Computed values

r²SCAN+rVV10 gives PdRu8Sb8Zn7 in Fm-3m a density ρ of 9.20 g cm⁻³, an energy relative to competing phases of 24 meV atom⁻¹, an energy of cohesion of 4.08 eV atom⁻¹ and a total DOS at the Fermi energy of 0.26 per eV per atom.
r2SCAN predicts that AlLaNb4O14SiSr3 in P21 has a density ρ of 5.42 g cm⁻³, an energy relative to competing phases of 29 meV atom⁻¹ and an energy of cohesion of 6.56 eV atom⁻¹.
r²SCAN+rVV10 predicts that AlBa3FHNO3 in Pnma has a density ρ of 5.41 g cm⁻³, an energy relative to competing phases of 34 meV atom⁻¹ and an energy of cohesion of 5.33 eV atom⁻¹.
r2SCAN predicts that La3O in P63/mcm has a density ρ of 6.13 g cm⁻³, an energy relative to competing phases of 111 meV atom⁻¹, an energy of cohesion of 5.08 eV atom⁻¹ and a total DOS at the Fermi energy of 0.60 per eV per atom.
r²SCAN+rVV10 gives Ni4Sn4Th3Zr in P-43m a density ρ of 9.32 g cm⁻³, an energy relative to competing phases of 50 meV atom⁻¹ and an energy of cohesion of 5.57 eV atom⁻¹.
r2SCAN predicts that PtReTaZn in F-43m has a density ρ of 17.03 g cm⁻³, an energy of cohesion of 5.95 eV atom⁻¹ and a total DOS at the Fermi energy of 0.162 per eV per atom.
r²SCAN+rVV10 predicts that scandium monotelluride in P63/mmc has a density ρ of 5.71 g cm⁻³, an energy relative to competing phases of 16 meV atom⁻¹, an energy of cohesion of 4.71 eV atom⁻¹ and a total DOS at the Fermi energy of 0.57 per eV per atom. In the lab, ScTe (hexagonal, P63/mmc) shows a density of 5.65 g/cm³ (298 K).
r2SCAN predicts that Bi2Ca3Pd15 in P-6m2 has a density ρ of 10.34 g cm⁻³, an energy relative to competing phases of 28 meV atom⁻¹, an energy of cohesion of 4.04 eV atom⁻¹ and a total DOS at the Fermi energy of 0.51 per eV per atom.
r2SCAN predicts that Br5Cd2Li5Mg2Te5Zn in Pmm2 has a density ρ of 3.95 g cm⁻³, an energy relative to competing phases of 35 meV atom⁻¹ and an energy of cohesion of 2.86 eV atom⁻¹.
r2SCAN predicts that ZnAlPS in Pmc21 has a density ρ of 3.21 g cm⁻³, an energy relative to competing phases of 11 meV atom⁻¹ and an energy of cohesion of 3.71 eV atom⁻¹.
r²SCAN+rVV10 predicts that Ba3SnTe5 in P63 has a density ρ of 5.66 g cm⁻³, an energy of cohesion of 3.97 eV atom⁻¹ and a total DOS at the Fermi energy of 0.472 per eV per atom.
r²SCAN+U predicts that Fe2Ga2La2O13Sr4 in Cmmm has a density ρ of 5.86 g cm⁻³.